Simulation summary

a-Al2O3/a-InGaZn4O7 stack, Zn atom (bonded to 3 O at 1.97 to 2.07 Å and 1 N at 2.00 Å; bonded to the added N; 3.1 Å into the amorphous InGaZn4O7 from the interface) at an O vacancy with added N (charge +4; spin moment 1 μB; 1.7 Å into the amorphous InGaZn4O7 from the interface) in a stack by PBEsol ΔSCF on HSE06 geometries (remark: atoms' shifts narrowly missed their lab check; one small model of the interface; includes a wider rearrangement of the stack; atoms move off their sites) -> initial-state part of ΔE_B(Zn 2p) w.r.t. the mean E_B of interior sites in amorphous InGaZn4O7 with the defect absent 1.17 eV, screening contribution to the Zn 2p binding-energy shift with respect to the average inside the a-InGaZn4O7 without the defect -0.06 eV